compound & symmetry & theory & ωp [eV] & RMS Fermi velocity [×10⁵ m/s] & figure of merit ρ0λ [×10⁻¹⁶ Ω m²] & ωp,min [eV] & maximum plasma energy ħω_p [eV] & figure of merit ρλ along the optimal transport axis [×10⁻¹⁶ Ω m²] \\
\hline
MgTi3Pd12 & P4/mmm & r2SCAN meta-GGA & 3.09 & 3.37 & 20.4 & 2.27 & 3.43 & 17.6 \\
YbAg & Pnma & r2SCAN meta-GGA & 3.56 & 4.01 & 16.4 & 3.11 & 4.03 & 12.6 \\
Sr3Ni2Sn4 & C2/m & r2SCAN meta-GGA & 2.96 & 3.94 & 24.5 & 2.05 & 3.62 & 16.3 \\
YPd2 & Cmcm, orthorhombic & r2SCAN meta-GGA & 4.35 & 6.02 & 16.3 & 4.02 & 4.81 & 12.5 \\
Zr5Ge3 & P63/mcm, hexagonal & r2SCAN meta-GGA & 2.79 & 3.77 & 25.3 & 2.43 & 3.39 & 18.2 \\
HfCoRh4Zn2 & P4/mmm, tetragonal & r2SCAN meta-GGA & 2.03 & 1.76 & 27.6 & 1.71 & 2.17 & 24.4 \\
Mg4Ga2Sn3 & P-1, triclinic & r2SCAN meta-GGA & 7.01 & 11.1 & 11.8 & 5.87 & 7.68 & 9.97 \\
Ca4Rh2CuZn & P-6m2, hexagonal & r2SCAN+rVV10 & 3.37 & 4.21 & 21.2 & 3.19 & 3.71 & 19.2 \\
CaTi4S8 & R-3m & r2SCAN meta-GGA & 1.81 & 2.72 & 42.7 & 1.64 & 2.13 & 31.7 \\
ZrCu4Al2 & P21/m, monoclinic & r2SCAN meta-GGA & 3.43 & 3.91 & 17.7 & 2.68 & 4.01 & 13.0 \\
IrPd & Pmmn, orthorhombic & r2SCAN meta-GGA & 5.84 & 4.09 & 6.60 & 5.02 & 6.38 & 5.88 \\
SrIr2SiAs & I4mm, tetragonal & r2SCAN meta-GGA & 3.58 & 5.73 & 22.5 & 3.23 & 4.19 & 17.5 \\